{"compound": "Na₃LaTa₄O₁₂F₂", "space_group": "R3̄m", "method": "r2SCAN", "bulk modulus [GPa]": 146}
{"compound": "ordered Hf₀.₂₅Zr₀.₇₅", "space_group": "P6₃/mmc", "method": "r2SCAN+rVV10", "density [g/cm³]": 8.17, "energy above competing phases [meV/atom]": 36, "cohesive energy [eV/atom]": 6.14, "states at Fermi level [per eV per atom]": 0.70}
{"compound": "V₅Ge₃B (101̄0)", "space_group": "P6₃/mcm", "method": "r2SCAN", "work function [eV]": 4.7}
{"compound": "Al2SbP", "space_group": "I-42d", "method": "r2SCAN+rVV10", "remark": "no self-trapped carrier was found", "hole self-trapping energy [eV]": 0.00}
{"compound": "NaInS₂", "space_group": "R3̄m", "method": "the study of doping limits (r2SCAN+rVV10, against HSE06's band edges)", "n-type doping limit below the conduction-band bottom [eV]": 0.14, "p-type doping limit above the valence-band top [eV]": 0.50, "higher doping limit [eV]": 0.50}
{"compound": "vanadium tribromide", "space_group": "R3̄", "method": "optB88-vdW", "largest atomic moment [μB]": 1.84, "magnetisation [T]": 0.22, "size of the spin polarisation at Fermi level [%]": 100, "lead of parallel spins over the best other order [meV per magnetic atom]": 10}
{"compound": "LaGeSi", "space_group": "I4₁md", "method": "r2SCAN", "shear modulus [GPa]": 25, "Young's modulus [GPa]": 68}
{"compound": "Sc4SbTe3", "space_group": "I4/mmm", "method": "r2SCAN", "bulk modulus [GPa]": 67}
{"compound": "Sr₃Fe₂O₇", "space_group": "I4/mmm", "method": "r2SCAN", "formation energy [eV/atom]": -2.4}
{"compound": "Bi₃SiS₆", "space_group": "Cmc2₁", "method": "r2SCAN+rVV10", "theoretical band gap [eV]": 0.0}
{"compound": "Ti₃Zn₂Ga", "space_group": "Cmmm", "method": "r2SCAN", "formation energy [eV/atom]": -0.4}
{"compound": "Li3LuCl6", "space_group": "C2", "method": "PBE0", "band gap by PBE0 [eV]": 7.60}
{"compound": "orthorhombic LaScO3", "space_group": "Pnma", "system": "(010) surface", "method": "the study of adsorption in HSE06 (starting from r2SCAN's structures)", "adsorption energy of F by HSE06 [eV]": -0.026}
{"compound": "Ba₆PtTi₅O₁₈", "space_group": "P3m1", "method": "TASK", "theoretical excess of the least direct gap over the band gap in TASK [eV]": 0.12}
{"compound": "Cu2C3S3", "space_group": "P-1", "system": "(110) surface", "method": "r2SCAN", "work function [eV]": 5.3}
{"compound": "Y₄Zr₃O₁₂ (012̄)", "space_group": "P1̄", "method": "r2SCAN+rVV10", "semilocal electron affinity [eV]": 1.96, "semilocal ionisation energy [eV]": 6.66}
{"compound": "Pb2Mn3O8", "space_group": "R-3m", "method": "r2SCAN+rVV10", "magnetic moment [μB/atom]": 0.0}
{"compound": "BiCu₃O₆", "space_group": "Cmmm", "method": "r2SCAN", "density [g/cm³]": 7.36, "energy above competing phases [meV/atom]": 95, "cohesive energy [eV/atom]": 3.82, "states at Fermi level [per eV per atom]": 0.24}
{"compound": "La16Cu15ZnSb32", "space_group": "I-42m", "method": "r2SCAN", "formation energy [eV/atom]": -0.8}
{"compound": "Li₂CuSn", "space_group": "F4̄3m", "method": "r2SCAN+rVV10", "shear modulus [GPa]": 39, "Young's modulus [GPa]": 96}
{"compound": "Ruddlesden-Popper Sr₃Fe₂O₆ (001)", "space_group": "I4/mmm", "method": "r2SCAN", "remark": "with the H2O split", "adsorption energy of H2O on a metal or metalloid ion [eV]": -0.97, "adsorption energy of H2O on a metal or metalloid ion less that of NH3 [eV]": -0.39}
{"compound": "thallium antimony ditelluride", "space_group": "R3̄m", "method": "r2SCANh", "magnetic moment [μB/atom]": 0.0}
{"compound": "YGeTe₃", "space_group": "C2/m", "method": "r2SCAN+rVV10", "shear modulus [GPa]": 12, "Young's modulus [GPa]": 31}
{"compound": "α-quartz-type beryllium difluoride", "method": "HSE06", "theoretical least direct gap [eV]": 11.16}